DFT results

Th2S3-type Ti2O3 was studied in r2SCAN meta-GGA, where its E_form equals -3.2 eV atom⁻¹. As measured, Ti2O3 (trigonal, R-3c) has a formation enthalpy of -1521 kJ/mol (298 K).
Zn9Pd2Y (space group I41/amd) was studied in r2SCAN meta-GGA, where its E_form equals -0.4 eV atom⁻¹.
Within r2SCAN meta-GGA, Zr3GeN2 (space group P63/mmc) is found to have an E_form of -1.5 eV atom⁻¹.
Zn2PtBa3 (space group Pnma) was studied in r2SCAN meta-GGA, where its E_form equals -0.4 eV atom⁻¹.
211 MAX phase AlZr2C was studied in r2SCAN meta-GGA, where its E_form equals -0.7 eV atom⁻¹.
AgScSe2 (space group R3m) was studied in r²SCAN+rVV10, where its E_form equals -1.3 eV atom⁻¹.
Within r2SCAN meta-GGA, Zn3Ba2Si (space group Fmmm) is found to have an E_form of -0.3 eV atom⁻¹.
Within r2SCAN meta-GGA, Pt15OsSi8 (space group F-43m) is found to have an E_form of -0.7 eV atom⁻¹.